N12 predicts that the Rh-Ni-Ag compound RhNi₃Ag₄ (R3m, rhombohedral) (remark: doubtful: it includes the strain energy of another functional's geometry) has a ΔHf of 0.22 eV per atom.

r2SCAN+SOC predicts that Pb2SiC (R3m) has a ΔHf of 0.63 eV per atom.

LDA predicts that AuCuIn₂Se₂Te₂ (C2, monoclinic) has a ΔHf of -0.16 eV per atom.

rMS-RPBEl predicts that YSc4AlN6 (P3m1) (remark: doubtful: it includes the strain energy of another functional's geometry) has a ΔHf of -1.58 eV per atom.

PBEsol gives tin antimonide (Pmna, orthorhombic) a ΔHf of 0.03 eV per atom.

MS-B86bl predicts that CdSbO₂F (P2₁/m, monoclinic) (remark: doubtful: it includes the strain energy of another functional's geometry) has a ΔHf of -1.39 eV per atom.

PBEsol predicts that Ba3SrTa4Ir4 (I4mm) has a ΔHf of -0.25 eV per atom.

PBEsol gives the Mn-Co-Pt-Fe compound Mn₂CoPt₂Fe₃ (Amm2, orthorhombic) a ΔHf of -0.03 eV per atom.

BLYP predicts that the Ba-Zn-Sn compound Ba₂Zn₇Sn (P4̄m2, tetragonal) (remark: doubtful: it includes the strain energy of another functional's geometry) has a ΔHf of -0.27 eV per atom.

HSE06 predicts that the Nb-Al-Sn compound Nb₂AlSn₃ (Fdd2, orthorhombic) has a ΔHf of -0.13 eV per atom.

PET-OMat-S (machine-learned potential) predicts that the Ti-Pt-Cu-Al compound Ti₃Pt₂Cu₂Al (Pmm2, orthorhombic) has a ΔHf of -0.52 eV per atom.

rMS-RPBEl predicts that the yttrium bismuth carbide Y₂BiC₂ (I4/mmm, tetragonal) has a ΔHf of 0.24 eV per atom.

r2SCAN predicts that Cs2N3I (P4/mbm) has a ΔHf of -0.80 eV per atom.

BLYP predicts that the Ta-Rh-Co-Zn compound TaRhCoZn (I4̄m2, tetragonal) (remark: doubtful: it includes the strain energy of another functional's geometry) has a ΔHf of -0.31 eV per atom.

PET-OMat-S (machine-learned potential) gives YB2C (Pmma) a ΔHf of -0.50 eV per atom.

PBEsol gives SrLa2TiO6 (R-3) a ΔHf of -3.29 eV per atom.